DFT results

Calculations on monoclinic CrLaKO3 [C2] (+2.4% (001) biaxial strain) with CHGNet 0.3.0 (machine-learned potential) yield a strain energy of 7.991 meV/atom and an average in-plane stress (tensile positive) of 3.318 GPa.

With SevenNet-0+D3(BJ) (machine-learned potential), we obtain for orthorhombic AlInMgO4 [Imma] (uniaxially strained by +1% along [001]) a strain energy of 0.482 meV/atom and a σ (uniaxial, tension positive) of 1.389 GPa.

Calculations on rhombohedral Sn4GeSi3 [R3m] (+0.5% (0001) biaxial strain) with PET-OMat-S (machine-learned potential) yield a strain energy of 0.290 meV/atom and an average in-plane stress (tensile positive) of 0.332 GPa.

With PBE+D3(BJ), we obtain for hexagonal MoWS2Se2 [P-6m2] (uniaxially strained by +2% along [1-100]) a strain energy of 4.590 meV/atom and a σ (uniaxial, tension positive) of 3.909 GPa.

With PBE+D3(BJ), we obtain for rhombohedral SnPbP2 [R3m] (+3% (0001) biaxial strain) a strain energy of 12.53 meV/atom and an average in-plane stress (tensile positive) of 2.146 GPa.

With SevenNet-0 (machine-learned potential), we obtain for CdZnSSe [P3m1] (+2.4% biaxial strain in the (0001) plane) a strain energy of 7.870 meV/atom and an average in-plane stress (tensile positive) of 2.042 GPa.

With PET-OMat-S (machine-learned potential), we obtain for tetragonal ZnMgO2 [P4/mmm] (-1.5% (100) biaxial strain) a strain energy of 4.631 meV/atom and an average in-plane stress (tensile positive) of -5.058 GPa.

With EAM (force field), we obtain for rhombohedral Co9WTa2 [R3m] (uniaxially strained by +0.75% along [11-20]) a strain energy of 0.188 meV/atom and a σ (uniaxial, tension positive) of 0.807 GPa.

With DFT (PBE), we obtain for rhombohedral Ge3Si [R3m] (shear strain of +1.2% between the [0001] and [11-20] directions) a strain energy of 0.480 meV/atom and a shear stress τ of 0.558 GPa.

Calculations on rhombohedral In2Zn2MgO6 [R3m] (+1.6% (0001) biaxial strain) with DFT (PBEsol) yield a strain energy of 5.186 meV/atom and an average in-plane stress (tensile positive) of 4.154 GPa.

With EAM (force field), we obtain for L12 Ag3Mg (+1.5% (001) biaxial strain) a strain energy of 0.977 meV/atom and an average in-plane stress (tensile positive) of 0.526 GPa.

Calculations on monoclinic SnGe5Se6 [Pm] (biaxially strained by +1% in the (001) plane, cell otherwise fixed) with DFT (PBEsol) yield a strain energy of 1.914 meV/atom and an average in-plane stress (tensile positive) of 1.298 GPa.

With DFT (PBE), we obtain for Mg2SnSiO6 [R3] (+2.25% biaxial strain in the (10-10) plane) a strain energy of 8.820 meV/atom and an average in-plane stress (tensile positive) of 6.112 GPa.

With PBE+D3(BJ), we obtain for t-tellurium (+1% (0001) biaxial strain) a strain energy of 0.854 meV/atom and an average in-plane stress (tensile positive) of 0.423 GPa.

Calculations on cubic potassium hexabromoselenate [Fm-3m] (-1% (001) biaxial strain) with DFT (PBEsol) yield a strain energy of 0.499 meV/atom and an average in-plane stress (tensile positive) of -0.237 GPa.

With DFT (PBE), we obtain for rhombohedral GaIn2ScO6 [R3] (-3% (0001) biaxial strain) (remark: doubtful) a strain energy of 24.25 meV/atom.

Calculations on trigonal NbZrHf4N6 [P3m1] (biaxially strained by +3% in the (0001) plane, cell otherwise fixed) with PET-OMat-S (machine-learned potential) yield a strain energy of 35.43 meV/atom and an average in-plane stress (tensile positive) of 15.33 GPa.

Calculations on cubic Co2Zr [Fd-3m] (+1.5% (001) biaxial strain) with EAM (force field) yield a strain energy of 3.909 meV/atom and an average in-plane stress (tensile positive) of 2.945 GPa.

Calculations on hexagonal MoSeTe [P-6m2] (+3.6% (0001) biaxial strain) with DFT (LDA) yield a strain energy of 31.42 meV/atom and an average in-plane stress (tensile positive) of 6.379 GPa.

With DFT (PBE), we obtain for tetragonal Li6SiWTe8 [P-42m] (+0.8% (001) biaxial strain) a strain energy of 0.243 meV/atom and an average in-plane stress (tensile positive) of 0.133 GPa.

Calculations on rhombohedral SnGe3Te4 [R-3m] (+0.8% (10-10) biaxial strain) with PET-OMat-S (machine-learned potential) yield a strain energy of 0.932 meV/atom and an average in-plane stress (tensile positive) of 0.604 GPa.

Calculations on trigonal calcium nitride hydride [P-3m1] (uniaxially strained by -1% along [0001]) with PET-OMat-S+D3(BJ) (machine-learned potential) yield a strain energy of 0.553 meV/atom and a σ (uniaxial, tension positive) of -1.112 GPa.

With PET-OMAD-S (machine-learned potential), we obtain for monoclinic AlSc2YN4 [Cm] (-1.5% (100) biaxial strain) a strain energy of 7.072 meV/atom and an average in-plane stress (tensile positive) of -6.706 GPa.

With SevenNet-0 (machine-learned potential), we obtain for trigonal GaAlN2 [P3m1] (uniaxially strained by -1.5% along [1-100]) a strain energy of 2.080 meV/atom and a σ (uniaxial, tension positive) of -3.952 GPa.

With PET-OMAD-S (machine-learned potential), we obtain for PdSe2 [Pa-3] (-0.8% uniaxial strain along [110]) a strain energy of 0.184 meV/atom and a σ (uniaxial, tension positive) of -0.398 GPa.

Calculations on cubic lithium tungstate [Fd-3m] (biaxially strained by +2.4% in the (001) plane, cell otherwise fixed) with optB88-vdW yield a strain energy of 5.528 meV/atom and an average in-plane stress (tensile positive) of 3.071 GPa.

With PET-OMat-S (machine-learned potential), we obtain for tetragonal Ni5Pd4Fe2Mn [P4mm] (-2.4% (110) biaxial strain) a strain energy of 12.16 meV/atom and an average in-plane stress (tensile positive) of -6.877 GPa.

Calculations on CoNiTi2O6 [R3] (+0.5% uniaxial strain along [0001]) with MACE-MPA-0 (machine-learned potential) yield a strain energy of 0.168 meV/atom and a σ (uniaxial, tension positive) of 1.041 GPa.

With PBE+D3(BJ), we obtain for trigonal GaInP2 [P3m1] (uniaxially strained by +3% along [11-20], zero transverse strain) a strain energy of 7.522 meV/atom and a σ (uniaxial, tension positive) of 3.369 GPa.

With CHGNet 0.3.0 (machine-learned potential), we obtain for TiCo6Ge3Si3 [P3m1] (-3% biaxial strain in the (0001) plane) a strain energy of 15.74 meV/atom and an average in-plane stress (tensile positive) of -6.962 GPa.

Calculations on monoclinic nickel tungstate [P2/c] (uniaxially strained by -2.4% along [100]) with CHGNet 0.3.0 (machine-learned potential) yield a strain energy of 1.895 meV/atom and a σ (uniaxial, tension positive) of -2.105 GPa.

With MACE-MPA-0 (machine-learned potential), we obtain for Hf2GeSiO8 [I-4] (-3% biaxial strain in the (110) plane) a strain energy of 22.03 meV/atom and an average in-plane stress (tensile positive) of -11.59 GPa.